Simulation summary

NaMnVCl6 [P-31c] was studied in r²SCAN+U, where its convex hull distance ΔE_hull equals 0.0 meV atom⁻¹ and its crystal density equals 2.66 g cm⁻³.
Within r²SCAN+rVV10, NpBa2S4 [Pbam] is found to have a Np atomic magnetic moment μ(Np) of 2.92 μ_B.